DFT results

ωB97M-V/SMD//B3LYP-D4 run on aqueous cleavage of the Ge-Ge bond of GeH3-GeH3 (a cluster model of germanium) by NH2O⁻, with 3 extra water molecules treated explicitly, 1 mol L⁻¹ etchant, direct pathway involving no adduct (remark: this method missed its lab check; ωB97M-V's barriers for Ge and SiGe are far above those from measured etch rates) finished: Δ‡G at 25 °C (greatest increase from the reactants or any preceding local minimum) = 114.1 kJ mol⁻¹, log10 of the reaction rate per bond in 1/s from the Eyring equation at 25 °C with 1 M etchant = -7.2, log k2 (Eyring, per bond, k2 in M⁻¹ s⁻¹, 25 °C, infinite dilution) = -7.2
PBEsol on HSE06 geometries run on monoclinic hafnia (space group #14), Ba-Ti pair (Ba_Hf–Ti_Hf), charge -3, spin 1/2, about C1 symmetry, nucleus: Hf with 7 O at 2.06 to 2.21 Å, 3.2 Å from the atom with the most spin finished: net spin within the atom's Voronoi cell = 0.002 electrons
DFT-HSE06 run on hexagonal La2O3 (space group P-3m1), Ni on La's site, net spin 6 μB at charge +3 and 5 μB at charge +2 (remark: the same atoms are lower as another defect; the spin is unsure) finished: configuration coordinate displacement ΔQ for the +3/+2 transition = 3.42 amu^½ Å, max. atomic displacement, +3/+2 = 0.16 Å
LDA on r²SCAN+rVV10 geometries run on zero-bias MIM junction of FE ZrO2(001) (Pca2_1) with Mo(110) on both sides, 8 cation planes thick, bcc Mo strained to fit the film, abrupt single-domain model, polarization counted from cubic fluorite, with 1/2 O removed for each outermost cation at its top interface, at the top electrode (remark: the same calculation in r2SCAN+rVV10 missed its lab check; includes any change in the interface's bonding) finished: electron barrier with polarization pointing away from the electrode minus that with it pointing toward the electrode = 0.25 eV
r²SCAN+rVV10 run on SiH3(NMe2) adsorbed on fluorinated bixbyite Y2O3(111), with 9.3 F per nm², adsorbed as the whole molecule, 0.52 per square nanometre (remark: one of several forms of this termination) finished: adsorption-induced deformation energy of the surface = 0.67 eV, E(adsorbate in adsorbed geometry) − E(relaxed free adsorbate) = 2.63 eV, interaction energy of the deformed adsorbate and surface = -4.46 eV, change in nonlocal dispersion energy on adsorption = -0.40 eV
DD-RSH-CAM run on Al4AsSb3 (space group #215), K interstitial (K_i), chemically ordered alloy (remark: a lower state may be missing; this method missed its lab check) finished: most positive stable charge state = 1 e, lowest stable charge state = 0.00 e
HSE06 (partly with r²SCAN force constants) + T-matrix and Boltzmann transport run on zincblende boron phosphide, H substitutional on P (H_P), defect charge -1, spin moment 1 μB, off-site H configuration, n_def = 1×10²⁰ cm⁻³, scattering by free carriers excluded (remark: the same calculation in r2SCAN missed its lab check on dopants that give free carriers; leaves out scattering by the defect's spin or reorientation; from a small supercell, whose images affect the defect strongly) finished: average rate of phonon scattering by defects at 1.5 THz = 0.26 ns⁻¹, average rate of phonon scattering by defects at 2 THz = 0.82 ns⁻¹, average rate of phonon scattering by defects at 3 THz = 4.5 ns⁻¹, average rate of phonon scattering by defects at 4 THz = 17 ns⁻¹, average rate of phonon scattering by defects at 6 THz = 110 ns⁻¹, average rate of phonon scattering by defects at 8 THz = 150 ns⁻¹
r²SCAN on r²SCAN+rVV10 geometries run on bare Ta(110) surface, O atom (in CH2O; bonded to C, and to 2 Ta of the surface) of the adsorbed product of the step OMe* → H2C=O* + H* (earlier: OMe is adsorbed alone), adsorbed at an areal density of 0.81/nm² (remark: the product may have lower forms) finished: ground-state partial charge on O from Bader analysis = -1.17 e, final-state Bader charge of O, including the core-hole charge = -0.76 e, number of electrons gained by the adsorbate on core-hole formation from Bader analysis, which overestimates the charge transfer = 0.60
transition-state theory on r²SCAN+rVV10 run on amorphous Zn2SiO4, reaction Si-O + CH3OH → Si-OCH3 + H-O of one molecule with one Si-O bond, at one 1.66 Å bond picked as typical, with the attacked Si bonded to 4 O, and the leaving O to 2 Si and 1 Zn at angles of 120° and 121° to the bond (remark: not checked against measurements; a learned potential made the glass; other bonds change too; the search is unsure in glasses with a metal; includes a lasting rearrangement of the glass; a higher saddle may lie on the way; no tunnelling or back reaction) finished: base-10 logarithm of the per-bond reaction rate in s⁻¹ under equilibrium with the gas phase (p = 1 bar, T = 400 °C) = -21.4, base-10 logarithm of the per-bond reaction rate in s⁻¹ under equilibrium with the gas phase (p = 1 bar, T = 900 °C) = -11.0
DD-RSH-CAM run on gallium phosphide, Mn interstitial (Mn_i) (remark: a lower state may be missing; this method missed its lab check on levels) finished: no-phonon line energy for hole trapping by the defect in charge state +1 = 1.77 eV, Franck-Condon shift dFC for capture of a hole by a center of charge +1 = 0.17 eV, mean phonon energy of the q → q + 1 hole-capture transition with q = +1 = 34 meV, Huang–Rhys factor (lower bound) for hole capture in the +1 charge state = 5.1, classical barrier ΔEb for non-radiative hole capture in the +1 charge state = 3.75 eV, emission maximum assuming radiative hole capture by a center of charge +1 = 1.60 eV
HSE06 ΔSCF on r²SCAN+rVV10 geometries run on clean (10-10) surface of GaN, F atom (bonded to Si, and to Ga of the surface; F-Si 1.92 Å, F-surface Ga 1.92 Å) of intact adsorbed SiF4, adsorbed at an areal density of 1.01/nm² (remark: its lab check passed, but had no case like this; partly dissociated, with a bond stretched by over 18%) finished: F 1s BE (vs. E_vac of the adsorbate-free surface, one-point calibration to experiment) = 690.50 eV
rev-vdW-DF2 run on the reaction TiCl2* + H* → TiCl* + HCl* on Si/Ti-terminated Ti5Si3(0001) (remark: this method missed its lab check; the program warned about an electronic state; the path's real top is probably higher; probably too high; only an estimate, as no saddle converged) finished: E_act vs. separately adsorbed reactants = 3.67 eV
r²SCAN on r²SCAN+rVV10 geometries run on glassy ZrSiO4, reaction Zr-O + NH3 → Zr-NH2 + H-O of one molecule with one Zr-O bond, single 1.98 Å bond picked for low TS energy, attacked Zr 6-fold coordinated by O, leaving O 2-fold coordinated by Zr, bond angle at that O 103° (remark: barely checked against measurements; a learned potential made the glass; other bonds change too; probably about 0.2 eV too low, to judge by coupled cluster on molecules; the search is unsure in glasses with a metal; the attacked bond doesn't fully break) finished: saddle-point energy (isolated molecule + pristine glass taken as zero) = 0.34 eV, Ea (from the molecule's lowest state next to the bond) = 1.29 eV
transition-state theory on PBEsol run on Ta adatom on Rh(110) (remark: the same calculation in r2SCAN+rVV10 missed its lab check on barriers; the adatom is metastable, as it's lower once it enters or rearranges the surface) finished: rate constant k_hop(25 °C) per path, second easiest direction = 1.6e-25 s⁻¹, rate constant k_hop(100 °C) per path, second easiest direction = 4.1e-18 s⁻¹, rate constant k_hop(250 °C) per path, second easiest direction = 1.2e-09 s⁻¹, rate constant k_hop(400 °C) per path, second easiest direction = 5.7e-05 s⁻¹
DD-PBE0 on HSE06 geometries run on MgO (space group Fm-3m), N on O's site next to a vacancy of Mg, charge +1, spin 1, about Cs symmetry, nucleus: O with 1 N at 1.30 Å and 4 Mg at 2.16 to 2.45 Å, 1.3 Å from the atom with the most spin finished: isotropic ¹⁷O hyperfine constant A_iso = -20.6 MHz, anisotropic ¹⁷O hyperfine coupling constant b (A∥ = a + 2b) = 16.4 MHz, CQ(¹⁷O) = -10.1 MHz, net spin within the atom's Voronoi cell = 0.349 electrons
PBEsol with a finer k-mesh on r²SCAN+rVV10 geometries run on ferroelectric o-phase (Pca21) Hf0.5Zr0.5O2 (001) layer between two grounded Ti-terminated TiN (111) contacts, 8 cation planes thick, ordered alloy, rock-salt TiN strained to fit the film, abrupt single-domain model, polarization counted from cubic fluorite, with 1/2 O removed for each outermost cation at its top interface, at the top electrode (remark: the same calculation in r2SCAN+rVV10 missed its lab check; includes any change in the interface's bonding) finished: electron barrier with polarization pointing away from the electrode minus that with it pointing toward the electrode = 0.59 eV
DFT-r2SCAN run on Mo substituting for Ni at the coincidence interface of NiAl(110) with O-terminated α-quartz SiO2(0001), most stable site, one solute atom per 1.74 nm², matched at 15:8 surface cells, rotated by 30°, SiO2 strained by 2.9% and 0.8% (remark: an idealized interface, with no sites tried inside the SiO2; the partner has distorted) finished: d_min(Mo-O) at the Mo solute = 2.14 Å, d_min(Mo-Ni) at the Mo solute = 2.40 Å, d_min(Mo-Al) at the Mo solute = 2.55 Å, Bader charge of solute Mo = -0.64 e, on-site moment of the Mo solute by Hirshfeld population analysis = 0.39 μB, volume of the Voronoi polyhedron around the Mo solute = 13.5 Å^3
r²SCAN ΔSCF run on baddeleyite (zirconium dioxide), Mg-Ta pair (Mg_Zr–Ta_Zr), charge -1, atom: O with 1 Ta at 1.99 Å, 1 Zr at 2.06 Å and 1 Mg at 2.12 Å, 2.0 Å from the defect (remark: such values missed their lab check) finished: O 1s binding energy shift with respect to the corresponding site in the pristine bulk = -0.26 eV, O 1s BE shift referenced to the mean over O sites in the pristine host = -0.49 eV, initial-state term of ΔEB(O 1s) (defective minus perfect crystal, same site) = -0.27 eV, final-state contribution to the O 1s core-level shift relative to the same site in the perfect crystal = 0.01 eV
one-shot HSE06 on r²SCAN+rVV10 orbitals and geometries run on isolated slab with 6 metal-atom layers built from bulk P21/c Hf0.5Zr0.5O2 in the (001) orientation, Hf and Zr in alternate planes, 2×1 cell, bare, doped with 1 Si for Hf per 53 Å² cell, dopants in the outermost cation layer at the face with the lower vacuum level before doping (remark: not checked against measurements; includes a lasting rearrangement of the host) finished: solution energy with α-cristobalite consumed and monoclinic HfO2 released = -0.340 eV per Si
rev-vdW-DF2 run on β-Si3N4(0001) functionalized with NH2 at 6.0/nm² and NH at 6.0/nm², band of the N-H stretch of NH bonded to two Si (one mode per cell) at the reacting site before the step N-HfCl(NH2)2* + NH3 → N-Hf(NH2)3* + HCl (earlier: HfCl4 binds at N-H and loses Cl as HCl, then NH3 replaces the grafted group's Cl with NH2, releasing HCl (twice)), lateral cell size 1.5 nm² (remark: not checked against measurements) finished: IR intensity per cell from the dynamic dipole normal to the surface = 20 km/mol
DFT-r2SCAN run on amorphous In-Ga-Zn oxide (In:Ga:Zn = 3:1:2), Ga atom (bonded to 4 O; to 5 O without the defect; 2.28 Å from the defect) at an O vacancy (charge +2; the missing O was bonded to 1 In, 2 Ga and 1 Zn; nearest metals Zn at 2.2 Å, Ga at 2.3 Å, Ga at 2.4 Å, In at 2.5 Å and Zn at 3.4 Å) (remark: not checked against measurements; a learned potential made the glass; without the cell's charged background, about 0.2 eV higher per unit of positive charge; with the core hole its sign may differ) finished: Ga 1s XPS binding energy shift (initial-state approximation) referenced to the mean of all Ga sites in the defect-free film = 0.38 eV, initial-state Ga 1s core-level shift (CLS) from the same atom's binding energy in the pristine structure = 0.30 eV
DFT-HSE06 run on luzonite Ga3AlAs4 (space group P-43m), W on Ga's site, an ordered alloy (remark: a charge may not be stable) finished: lowest stable charge state = -1 e
HSE06 ΔSCF on r²SCAN+rVV10 geometries run on SiO2(101) (α-cristobalite, single SiOH: 4.9 nm⁻²), C atom (in C8H20HfN2; bonded to 3 H and C; one of 4 alike) of the adsorbed product of the step O-Hf(NEt2)3* + H → O-Hf(NEt2)2* + HNEt2 (earlier: Hf(NEt2)4 binds at O-H and loses NEt2 as HNEt2), adsorbed at an areal density of 0.61/nm² (remark: its lab check passed, but had no case like this; the product may have lower forms) finished: C 1s BE (vs. E_vac of the adsorbate-free surface, one-point calibration to experiment) = 289.93 eV
rev-vdW-DF2 run on Ag in place of one Si atom 5.0 Å below the Si/Ti-terminated TiSi(210) surface, axes b < c < a finished: z(Ag) − z(top atoms of clean surface) = -4.92 Å, Δr(Ag) relative to the lattice site = 0.07 Å, d_min(Ag–Si) = 2.43 Å, d_min(Ag–Ti) = 2.64 Å, AIM atomic charge q_Ag = -1.22 e, largest shift in a host atom's position = 0.16 Å